Computed values

DFT (r2SCAN) gives Cd2ZnSe3 [No. 36] (remark: without LO-TO splitting) a top zone-centre optical mode of 218 cm-1.
hybrid DFT (HSE06) gives La3YO [No. 221] a Poisson's ratio ν_H in the Hill approximation of 0.277, a polycrystalline longitudinal elastic wave velocity v_l of 3.815 km s⁻¹, a transverse sound velocity v_t of the polycrystalline aggregate of 2.120 km s⁻¹ and an elastic Debye temperature θ_D of 231.4 K.
EAM (force field) predicts that TaPdCu4 [No. 216] has a Hill-averaged shear modulus G_H of 58.30 GPa, an isotropic Young's modulus in the Voigt–Reuss–Hill (VRH) scheme of 154.2 GPa, a C11 of 205.0 GPa, a C12 of 114.6 GPa, a C44 of 69.15 GPa and a Poisson's ratio ν_H in the Hill approximation of 0.322.
DFT-PBEsol predicts that Pd4Se [P-421c] has an electronic DOS in a window of about ±0.2 eV centered on the Fermi energy of 0.458 states/eV per atom.
DFT (r2SCAN) gives TaPt8 [No. 139] (-1.6% [100] uniaxial strain) (remark: without LO-TO splitting) a top zone-centre optical mode of 183 cm-1.
PET-OMat-S (machine-learned potential) predicts that Ba2NiAuAs2 [No. 187] has an average volume per atom of 26.6 Å³ per atom.
rVV10 predicts that VSn2S3Se3 [No. 146] (under biaxial strain of +2.4% in the (0001) plane, other dimensions fixed) has a lowest zone-centre optic mode frequency (negative when imaginary) of 50.16 cm-1.
DFT-PBEsol gives ordered Rb0.75Na0.25I [No. 65] a transverse sound velocity v_t of the polycrystalline aggregate of 1.256 km s⁻¹ and an elastic Debye temperature θ_D of 117.7 K.